First-principles data

compound & space group & system & method & remark & result \\
\hline
beta-Ga$_{2}$O$_{3}$ & - & O–Si complex (O$_{i}$–Si$_{Ga}$), charge -1, on the Ga site with 4 O at 1.84 to 1.87 Å, atom: Ga with 5 O at 1.87 to 1.99 Å, 1.9 Å from the defect & PBEsol ΔSCF on r2SCAN geometries & such values missed their lab check, which had only other elements & Ga 2p binding energy shift with respect to the corresponding site in the pristine bulk -0.70 eV; Ga 2p core-level binding energy shift relative to the average over Ga sites in the perfect crystal -0.64 eV \\
Ir & Fm$\bar{3}$m & hop of a single Re impurity into an adjacent Ir vacancy, jump vector (0, 0.5, 0.5) in fractional coordinates, jump length 2.72 Å & PBEsol & not checked against measurements; not relaxed in its magnetic state & activation barrier for the jump 3.52 eV \\
gas-phase dissociation GeH3(vinyl) → GeH3 + C2H3 & - & - & r2SCAN-D4//ωB97X-D3(BJ) & not checked against measurements & BDE at 0 K 3.37 eV \\
H-terminated Ge(100)-(2×1) (one H per dimer atom) & - & band of the umbrella of CH3 bonded to C (mixed with the wag of CH2 bonded to C and N; 3 modes per cell) at the reacting site after the step Ge-H* + Hf(NEtMe)4 → Ge-Hf(NEtMe)3* + HNEtMe, lateral cell size 1.3 nm² & rev-vdW-DF2 & the product may have lower forms & intensity-weighted band centre (harmonic) 1357 cm^-1 \\
single gas-phase pair of neutral Sn and W atoms & - & lowest state found, referenced to the free atoms & scalar-relativistic ωB97M-V & not checked against measurements & energy relative to the separated atoms at R = 0.4 Å 8156.8 eV; energy relative to the separated atoms at R = 0.45 Å 5627.6 eV; energy relative to the separated atoms at R = 0.5 Å 4002.6 eV; energy relative to the separated atoms at R = 0.6 Å 2179.6 eV; energy relative to the separated atoms at R = 0.7 Å 1247.9 eV; energy relative to the separated atoms at R = 0.8 Å 733.0 eV \\
first transition state (TS1) along the pathway by which HF breaks the Ga–O bond of Ga(OH)$_{2}$(H$_{2}$O)-OGa(OH)$_{2}$(H$_{2}$O) (a cluster representing Ga$_{2}$O$_{3}$) in water & - & 3 further explicit waters, etchant at 1 mol/L, a path on which the metal first binds the new group; at this point: Ga-F forms & B3LYP-D4/C-PCM & - & length of the Ga–O bond to the leaving group 1.908 angstrom; unsigned wavenumber of the imaginary mode 102 cm^-1; forming Ga–F bond distance 2.695 angstrom; angle between the forming bond and the leaving-group bond 62 deg \\
a shorted capacitor of wurtzite Zn0.67Mg0.33O (0001) between Ir(111) electrodes & - & 8 cation planes thick, ordered alloy with zigzag chains of the rarer cation, fcc Ir strained to fit the film, abrupt single-domain model & LDA on r2SCAN+rVV10 geometries & the same calculation in r2SCAN+rVV10 missed its lab check; a band edge is near the Fermi level in r2SCAN+rVV10, so carriers may spill into the film; includes any change in the interface's bonding & change in electron barrier height on polarisation reversal (pointing away from the electrode minus towards it) -0.85 eV \\
ZnInGaO4 & R3m & Sc on In's site, ordered model, neutral, 1e20 defects/cm³ & r2SCAN + T-matrix and Boltzmann transport & this method missed its lab check; the real, disordered material conducts heat much less well & average mass-only phonon-defect scattering rate at 0.5 THz 0.0056 ns⁻¹; average mass-only phonon-defect scattering rate at 1 THz 0.082 ns⁻¹; average mass-only phonon-defect scattering rate at 1.5 THz 0.42 ns⁻¹; average mass-only phonon-defect scattering rate at 2 THz 0.99 ns⁻¹; average mass-only phonon-defect scattering rate at 3 THz 11 ns⁻¹; average mass-only phonon-defect scattering rate at 4 THz 18 ns⁻¹ \\
Cl in place of Cu at the Σ = 5 (310) symmetric tilt grain boundary (tilt axis [001]) in θ-CuAl$_{2}$ & - & area per solute atom of 0.91 nm² & RPBE & not checked against measurements & Rice-Wang ΔW$_{sep}$ per solute, most favorable free-surface site on either side of the fracture (< 0 embrittling) -3.12 eV \\
gaseous SnCl(NMe2)2⁺ & - & singlet, cation of: chlorobis(dimethylamido)tin & ωB97X-D3(BJ) & a ground state's spin is unsure & Sn–Cl interatomic distance 2.249 angstrom; distance from central Sn to ligand N 1.923 angstrom; Cl–Sn–N interatomic angle 115 deg; θ(N–Sn–N) 130 deg \\
an extra La atom in amorphous LaAlO3 & - & charge +3, Fermi level at mid-gap, mean over cells' lowest sites & PBEsol on r2SCAN geometries & not checked against measurements; a learned potential made the glass & solution energy referenced to bulk La -3.96 eV; solution energy relative to a free La atom -8.71 eV \\
aminated monoclinic HfO2(001), with 3.8 bridging NH2 and 3.8 bridging OH per nm² & - & reaction NH2* + BuSH → SBu* + NH3 (BuSH = butanethiol), 1.06 nm² cell & optB88-vdW//r2SCAN+rVV10 & not checked against measurements; the slab has a lower form & reaction energy to the adsorbed products, relative to the separated reactants -0.63 eV; E(separated products) − E(separated reactants) -0.13 eV; reaction energy between isolated reactants and isolated products, surface annealed -0.29 eV; desorption energy E$_{des}$ of the gas-phase product 0.50 eV \\
α-quartz SiO$_{2}$ & P3$_{2}$21 & Zr–B complex (Zr$_{Si}$–B$_{Si}$), charge state -1 & r2SCAN & - & QTAIM charge of a single O atom 0.7 Å away from the defect centre -1.38 e; QTAIM charge of a single O atom 2.0 Å away from the defect centre -1.60 e; QTAIM charge of a single O atom 2.5 Å away from the defect centre -1.60 e; Bader charge of one O atom 2.6 Å from the defect center (lower value of the 2 types at that distance) -1.59 e; Bader charge of one O atom 2.6 Å from the defect center (higher value of the 2 types at that distance) -1.47 e; QTAIM charge of a single O atom 2.9 Å away from the defect centre -1.47 e \\
gas-phase reaction WHF4 → WF3 + HF & - & - & ωB97M-V//PBE0-D3(BJ) & not checked against measurements & reaction enthalpy ΔH$_{r}$ at T = 298 K 188.8 kJ mol⁻¹; Δ$_{r}$G (298 K, 1 bar) 146 kJ mol⁻¹; Δ$_{r}$G (500 K, 1 bar) 117 kJ mol⁻¹; Δ$_{r}$G (700 K, 1 bar) 88 kJ mol⁻¹ \\
Ru(0001)-(2×2) with 0.25 ML of O in hcp sites & - & surface Ru atom (bonded to 9 Ru, and to N of the adsorbate; 1.1 Å below the adsorbate-free surface's top heavy atom) beside reacted SiH2(NMe2)2 (split into C4H12N2Si (on O and Ru) and 2 × H (on Ru)), coverage = 0.99/nm2 & r2SCAN ΔSCF on r2SCAN+rVV10 geometries & its lab check passed, but had no case like this; other products may be lower & Ru 3d5/2 binding energy (referenced to the Fermi level, calibrated to one measured line) 279.94 eV; XPS chemical shift of Ru 3d5/2 from the substrate component -0.05 eV; initial-state Ru 3d5/2 chemical shift referenced to the substrate signal -0.05 eV; Ru 3d5/2 core-level shift from the substrate line (final-state part only) 0.00 eV \\
Cu & Fm$\bar{3}$m & C_i–Cl_Cu defect pair, 3.93 Å pair in a 108-site cell, 1 host atom common to both first shells, C–Cu coordination number 6 & PBEsol on rescaled r2SCAN geometries & not checked against measurements; may not be converged with the k-mesh & binding energy E$_{b}$ (positive values indicate an attractive interaction) 0.001 eV \\